Li₆AsF₃ (No. 129)
functional: r2SCAN meta-GGA
magnetization M: 0.00 μB per atom

MgLiPS₄ (No. 82)
functional: HSE06 hybrid DFT
calculated band-gap energy: 3.82 eV

HfSrRaO₄ (No. 12)
functional: r2SCAN meta-GGA
calculated lowest direct bandgap: 4.13 eV

Li2ZnSiSe4 (Pc)
functional: r2SCAN meta-GGA
ε_elec from r2SCAN: 5.04